DFT results

With one-shot HSE06 on r2SCAN+rVV10 orbitals and geometries, we obtain for an m-Hf0.5Zr0.5O2 (111) slab in vacuum (P21/c, 5 cation layers) (Hf/Zr/Hf/Zr plane sequence, 4 O replaced per side per 49 Å² cell, with 2 F for every O removed) (remark: not checked against measurements; the k-mesh can miss a band edge) an EA (bulk band edge, higher-vacuum-level surface) of 5.15 eV and a depth of the bulk conduction band minimum below vacuum on the lower-vacuum-level side of 4.95 eV.

With r2SCAN+rVV10, we obtain for a vacuum-separated HfO2 (110) slab containing 6 cation planes and constructed from the non-centrosymmetric orthorhombic structure (space group Pca2_1) (polar axis ∥ c, adsorbate-free) (remark: not checked against measurements; the k-mesh can miss a band edge) an electron affinity from the bulk CBM, averaged over both surfaces of 1.24 eV.

With one-shot HSE06 on r2SCAN+rVV10 orbitals and geometries, we obtain for a vacuum-separated ZrO2 (101) slab containing 8 cation planes and constructed from the non-centrosymmetric orthorhombic structure (space group Pca2_1) (polar along c, each face carrying 3 H2O per 37 Å² cell, with 1 H⁺ fewer on the positive face and 1 more on the negative face) (remark: not checked against measurements; sensitive to the arrangement of H; the k-mesh can miss a band edge) an electron affinity E_vac − EC (bulk EC, surface with positive bound polarization charge) of 0.61 eV and a bulk-based EA of the negatively polarized surface of 0.86 eV.